First-principles data

Formula; Symmetry; Case; Method; Remark; Transverse speed of sound in a polycrystal [km/s]; Elastic Debye temperature [K]; experiment
ZrV5Au2; P-4m2, no. 115; -; PET-OMat-S (machine-learned potential); -; 2.225; 298.4; -
SrPb2SnO; P4/mmm, no. 123; -; HSE06 hybrid DFT; -; 1.918; 215.5; -
BaCdMgTe3; Cmcm, no. 63; -; GGA-PBEsol; -; 1.551; 164.2; -
Ni2In-type CaH2; -; starting from the P63/mmc structure; GGA-PBEsol; -; 4.101; 612.8; -
Mo10AlSn; C2/m, no. 12; -; PET-MAD-S 1.6 (machine-learned potential); -; 2.739; 363.5; -
Ru3WO8; Immm, no. 71; -; GGA-PBEsol; -; 3.380; 515.5; -
Mg4Zn2Te3S3; P1, no. 1; -; GGA-PBEsol; -; 2.156; 243.8; -
CsKPdI4; Pmmm, no. 47; -; GGA-PBEsol; -; 1.068; 99.65; -
MgGeAsP; I212121; -; MACE-MPA-0 (machine-learned potential); -; 2.480; 288.5; -
SrAl2O4; Pnma, no. 62; -; GGA-PBEsol; -; 4.756; 726.7; -
Zr3SeS2; R32, no. 155; -; GFN1-xTB (tight binding); -; 2.433; 293.9; -
CsHSe3; P21, no. 4; -; HSE06 hybrid DFT; -; 1.013; 103.3; -
ordered Cu2Si0.5Ge0.5Se3; Cm, no. 8; -; PET-OMat-S (machine-learned potential); -; 2.200; 262.4; -
ordered KRbSe0.5Te0.5; R3m, no. 160; -; MACE-MPA-0 (machine-learned potential); -; 1.567; 145.0; -
CaCrMnP2; I-4m2, no. 119; -; HSE06 hybrid DFT; doubtful: it relaxed to a cell whose proportions differ from the given one's by over 8%; 2.593; 327.7; -
La2O3; R-3, no. 148; -; GGA-PBEsol; -; 2.796; 351.1; La2O3 (P-3m1): Debye temperature = 433 K
TaV3C4; Pm-3m, no. 221; -; PET-MAD-S 1.6 (machine-learned potential); -; 4.258; 661.5; -
ordered MgSn0.5Ge0.5O3; R3, no. 146; -; rigid-ion Morse (force field); -; 3.885; 586.5; -
K4Ca2Cd2Bi3Sb; Fmm2; -; GGA-PBEsol; -; 1.578; 159.9; -
GaAl2As2Sb; Imm2, no. 44; -; GGA-PBEsol; -; 2.872; 326.1; -
Mg3Hf3NiPd5; Cmm2; -; SevenNet-l3i5 (machine-learned potential); -; 1.502; 193.4; -
ordered TiMnAl0.5Ga1.5; I4mm, no. 107; -; r2SCAN meta-GGA; doubtful; 3.341; 448.8; -
ordered LaYP0.5Sb0.5Bi; P2/m, no. 10; -; PET-MAD-S 1.6 (machine-learned potential); -; 2.168; 226.8; -
LiSr2LaSe4; P2/m, no. 10; -; GGA-PBEsol; -; 2.342; 256.1; -